Computed values

the chalcopyrite silver gallium sulfide(110) surface (10.0 Å film) was studied in PBE0@PBE, where its computed smallest valence-to-conduction band gap at the same k-point equals 3.592 eV. In experiments on bulk AgGaS2 (I-42d), the band gap is 2.7 eV (300 K, thermal gap).
the Si₂CGe(100) surface (Pmn2₁) (5.1 Å film) was studied in GGA-PBE, where its density of states N(E) averaged over approximately EF ± 0.2 eV equals 0.450 states/eV per atom.
Within GGA-PBE, the Ca₂AgZn(010) surface (Amm2) (8.1 Å film) (remark: doubtful: it includes the strain energy of another functional's geometry) is found to have a γ_surf of 0.89 J m⁻².
the WC-type molybdenum phosphide(112̄0) surface (4.8 Å film) was studied in GGA-PBE (remark: doubtful), where its density of states N(E) averaged over approximately EF ± 0.2 eV equals 0.399 states/eV per atom.
Within GGA-PBE, Na_Sb× in NaAg₂SbS₄ (I4̄2m) (32-atom cell, from the pure elements) (remark: doubtful) is found to have a formation energy E_f of 2.93 eV.
The (110) surface of LiAlF4 (P-43m) (5.9 Å film) was studied in GGA-PBEsol, where its electron affinity χ equals 3.02 eV.
Within DFT-LDA, TiSn3S4Se4 (C2/m) is found to have a density of states N(E) averaged over approximately EF ± 0.4 eV of 0.338 states/eV per atom.
Bi_Sn in SnSiO₄ (Cmmm) (1 in 4) was studied in HSE (remark: doubtful), where its total spin magnetic moment of the cell equals 0.000 μB and its max. atomic spin moment ms equals 0.000 μB.
Within PW91, Mg₇CdS₄Te₂Se₂ (Pm) is found to have a hole effective mass (harmonic mean over directions) of 0.485 mₑ.
Within GGA-PBEsol, In5N2As3 (Cm) is found to have a density of states N(E) averaged over approximately EF ± 0.4 eV of 0.154 states/eV per atom.
the Ag₂CuAl(010) surface (Cm) (8.9 Å film) was studied in r²SCAN, where its average nearest-neighbor distance equals 2.542 angstrom, its film thickness measured between the outermost atomic centers equals 7.305 angstrom and its minimum distance between any two atoms equals 2.415 angstrom.
Within r²SCAN, the (112̄0) face of sodium yttrium chloride (Na₃YCl₆) (R3̄) (3.5 Å film) (remark: doubtful: it includes the strain energy of another functional's geometry) is found to have a γ_surf of 0.25 J m⁻².
Within SevenNet-l3i5 (machine-learned potential), Ru_Fe (next to 4 Fe, 2 Ni, 2 Pd and 4 Pt) in Fe₃PtPdNi (Amm2) (1 in 18) is found to have an energy of substitution of 1.52 eV.
The (010) face of cesium peroxide (CsO) (Immm) (12.7 Å film) was studied in optB86b-vdW, where its electron affinity χ equals 1.69 eV.
the ScCoSn(110) surface (Fmmm) (9.1 Å film) was studied in SevenNet-0 (machine-learned potential), where its γ_surf equals 0.96 J m⁻².
Within EAM (force field), Co₂PtAl (I4/mmm) (remark: without LO-TO splitting) is found to have a top zone-centre optical mode of 307 1/cm.